## InCuRhMg [Pmmm]
r2SCAN+SOC results
formation energy: -0.3 eV/atom

## NaIH6 [R-3m]
DFT (PBEsol) results
formation energy: 0.7 eV/atom

## Hf2Ca3O7 [I4/mmm]
DFT (PBEsol) results
formation energy: -3.2 eV/atom

## Ga4AgCuAs2S4 [C222]
DFT (PBEsol) results
formation energy: -0.4 eV/atom

## Sc4Pd3PtZn2 [Cm]
r2SCAN meta-GGA results
formation energy: -0.9 eV/atom

## AuLi5O4 [C2/m]
r2SCAN+D3(BJ) results
remark: doubtful: it includes the strain energy of another functional's geometry
formation energy: -1.7 eV/atom

## InTi2N [P6_3/mmc]
OFR2 results
formation energy: -1.2 eV/atom

## TiNb2CN2 [Cm]
SevenNet-l3i5 (machine-learned potential) results
formation energy: -0.9 eV/atom

## ScLuCCl2 [P2/m]
LAK results
remark: doubtful: it includes the strain energy of another functional's geometry
formation energy: -1.8 eV/atom

## C15 TaV2 [Fd-3m]
DFT (PBEsol) results
formation energy: -0.1 eV/atom

## AlWC2 [P3m1]
DFT (PBEsol) results
formation energy: 0.4 eV/atom

## Ba2LaTaSe6 [R-3]
PET-OMat-S (machine-learned potential) results
formation energy: -1.5 eV/atom

## Ga2Pd [Fm-3m]
r2SCAN-L results
formation energy: -0.4 eV/atom

## Ta2V2Si4Sb3P [I4mm]
r2SCAN meta-GGA results
formation energy: -0.3 eV/atom

## karrooite (magnesium dititanate)
HSE06 hybrid DFT results
formation energy: -3.2 eV/atom
experimental value: formation enthalpy = -2509.3 kJ/mol (298 K, solution calorimetry)

## Mg4GeSe5 [I4/m]
vdW-DF2 results
remark: doubtful: the cell's symmetry or starting geometry may have kept it from a lower structure
formation energy: -1.1 eV/atom

## LuMgNO [P4/mmm]
r2SCAN+rVV10 results
formation energy: -2.5 eV/atom

## BeHg4SeTe4 [R3m]
PET-OMAD-S (machine-learned potential) results
formation energy: -0.1 eV/atom

## IrNb5 [Cmmm]
r2SCAN meta-GGA results
formation energy: -0.3 eV/atom

## Cd4Mg3S5Se2 [R3m]
MS-PBEl results
remark: doubtful: it includes the strain energy of another functional's geometry
formation energy: -0.9 eV/atom

## Ag4Br3I [I-42m]
r2SCAN meta-GGA results
formation energy: -0.5 eV/atom

## SrLaKF6 [P3]
DFT (PBEsol) results
formation energy: -3.8 eV/atom

## GaCuMg2Sr [I4mm]
DFT (PBEsol) results
formation energy: -0.2 eV/atom

## TiSi2C3 [Imm2]
r2SCAN meta-GGA results
formation energy: -0.2 eV/atom